Computed values

PBEsol run on Ti2TaNbSi8 in C222 finished: D_calc = 5.842 g/cm3, ⟨dNN⟩ = 2.533 Å, lattice parameter a = 8.245 Å, b = 8.574 Å, c-axis length = 4.779 Å, average nearest-neighbor distance around Nb (CN = 10) = 2.682 Å